Calculated properties

Formula & Space group & Functional & Result \\
\hline
C19H30I2N5Rh & P1 & r2SCAN+rVV10 & average Bader volume of N 12.1 Å^3; average Bader volume of H 6.7 Å^3; average Bader volume of Rh 14.4 Å^3; average Bader volume of C 9.2 Å^3; average Bader volume of I 50.7 Å^3 \\
La2Au3Zn4Al & P-4m2 & r²SCAN & average Bader volume of La 22.5 Å^3; average Bader volume of Au 26.3 Å^3; average Bader volume of Zn 16.5 Å^3; average Bader volume of Al 14.5 Å^3 \\
U2MnC3 & Immm & r²SCAN & average Bader volume of U 16.8 Å^3; average Bader volume of Mn 10.9 Å^3; average Bader volume of C 11.8 Å^3 \\
Rb3CeF6 & P2_1/c & r2SCAN+U & average Bader volume of Rb 27.1 Å^3; average Bader volume of Ce 18.5 Å^3; average Bader volume of F 19.2 Å^3 \\
BiTiTaO6 & P-31c & r²SCAN & average Bader volume of Bi 17.7 Å^3; average Bader volume of Ti 6.8 Å^3; average Bader volume of Ta 9.0 Å^3; average Bader volume of O 13.9 Å^3 \\
Y4RuAg & F-43m & r²SCAN & average Bader volume of Y 21.0 Å^3; average Bader volume of Ru 35.4 Å^3; average Bader volume of Ag 33.1 Å^3 \\
K5HF4 & C2/m & r²SCAN & average Bader volume of K 20.3 Å^3; average Bader volume of H 18.4 Å^3; average Bader volume of F 18.4 Å^3 \\
Zr6Pd5Cu & P-1 & r²SCAN & average Bader volume of Zr 15.1 Å^3; average Bader volume of Pd 22.5 Å^3; average Bader volume of Cu 18.6 Å^3 \\
CsFe2SnCl8 & C2/m & r2SCAN+U+rVV10 & average Bader volume of Cs 39.0 Å^3; average Bader volume of Fe 11.9 Å^3; average Bader volume of Sn 24.4 Å^3; average Bader volume of Cl 32.4 Å^3 \\
strontium zinc tantalate (Sr3ZnTa2O9) & P-3m1 & r²SCAN & average Bader volume of Sr 16.4 Å^3; average Bader volume of Zn 8.1 Å^3; average Bader volume of Ta 8.7 Å^3; average Bader volume of O 13.3 Å^3 \\
Fr3Ca2I2Br5 & I4/mmm & r2SCAN+rVV10 & average Bader volume of Fr 45.0 Å^3; average Bader volume of Ca 13.5 Å^3; average Bader volume of I 59.8 Å^3; average Bader volume of Br 40.3 Å^3 \\
InGa4Bi & P6/mmm & r²SCAN & average Bader volume of In 25.8 Å^3; average Bader volume of Ga 20.3 Å^3; average Bader volume of Bi 31.3 Å^3 \\
AuInGa & P4/nmm & r²SCAN & average Bader volume of Au 25.5 Å^3; average Bader volume of In 21.5 Å^3; average Bader volume of Ga 16.9 Å^3 \\
SrCa3V4O12 & Pm & r2SCAN+U & average Bader volume of Sr 14.5 Å^3; average Bader volume of Ca 11.4 Å^3; average Bader volume of V 6.7 Å^3; average Bader volume of O 12.0 Å^3 \\
TlNiInCl6 & P312 & r2SCAN+U+rVV10 & average Bader volume of Tl 33.1 Å^3; average Bader volume of Ni 10.2 Å^3; average Bader volume of In 13.6 Å^3; average Bader volume of Cl 30.2 Å^3 \\
CaAu3Al7 & R-3c & r²SCAN & average Bader volume of Ca 13.4 Å^3; average Bader volume of Au 36.9 Å^3; average Bader volume of Al 10.7 Å^3 \\